Compound & Symmetry & Case & Method & Remark & Result \\
\hline
K$_4$AuICl$_2$ & P2/m, #10 & - & SOGGA & - & electron effective mass 0.57 m_e \\
BaMg2As2O8 & R-3 & at 3 GPa & GGA-PBEsol & without LO-TO splitting & highest zone-center phonon 893 cm-1 \\
Sc$_2$NO & R-3m, #166 & - & GGA-PBEsol & - & lowest optical phonon at the zone centre (negative if imaginary) 238.7 cm⁻¹; resistivity from phonons at 300 K (in the basal plane) 9.649 μΩ cm; resistivity from phonons at 300 K (along c) 11.99 μΩ cm; electron-phonon coupling constant λ 0.336; electrons' mean free path at 300 K 10.97 nm \\
B2 VRu & Pm-3m & +3% biaxial strain in the (110) plane & r²SCAN & - & density of states within about 0.2 eV of the Fermi level 1.671 states/eV per atom; mean Fermi velocity 2.939 10⁵ m/s; energy relative to the unstrained cell 27.12 meV/atom; mean in-plane stress, positive in tension 10.07 GPa \\
Co-Ga-Sn compound CoGaSn & F-43m, #216 & - & DFT-LDA & - & bulk modulus 133 GPa \\
Sr$_6$SnSiO$_2$ & Fm-3m, #225 & - & optPBE-vdW & - & formation energy -1.55 eV/atom \\
ScAl2N3 & I-4m2 & - & r²SCAN & - & volume 11.7 Å³/atom \\
Rb$_2$PoCl$_6$ & Fm-3m, #225 & - & r²SCAN & - & computed smallest direct gap 3.751 eV \\
SrAs$_2$O$_6$ & P-31m, #162 & - & GLLB-SC & - & computed band gap 6.12 eV \\
BeHgCdSe$_3$ (beryllium mercury cadmium selenide) & Imm2, #44 & - & LMBJ & - & electron effective mass 0.16 m_e \\
YSbS$_3$ & P2$_1$/m, #11 & - & DFT-LDA & doubtful & electron effective mass 0.89 m_e \\
Cd5SSe4 & R3m & - & r2SCANh & - & computed band gap 1.60 eV \\
CsLiTeBr$_6$ & P312, #149 & - & GGA-PBEsol & - & elastic constant C44 5.00 GPa; highest zone-centre vibration of the computed cell 260.6 cm⁻¹; Poisson's ratio (Hill average) 0.323; longitudinal speed of sound in a polycrystal 2.176 km/s; transverse speed of sound in a polycrystal 1.113 km/s; elastic Debye temperature 110.6 K \\
Ti-Pt-Pd-In compound Ti$_2$PtPdIn$_2$ & P-6m2, #187 & - & MACE-MPA-0 (machine-learned potential) & - & formation energy -0.48 eV/atom \\
CsMgSb (cesium magnesium antimonide) & P4/nmm, #129 & - & r²SCAN & - & density 4.203 g/cm³; mean distance to the nearest neighbour 3.243 Å; lattice constant a 4.945 Å; lattice constant c 9.014 Å; mean distance from the Cs site to its 13 nearest neighbours 4.097 Å \\
Cr3Si-type Nb$_3$Rh & - & +1% strain along the [110] axis, no transverse cell relaxation & GGA-PBEsol & - & density of states within about 0.2 eV of the Fermi level 0.788 states/eV per atom; energy relative to the unstrained cell 1.689 meV/atom; uniaxial stress, positive in tension 3.228 GPa \\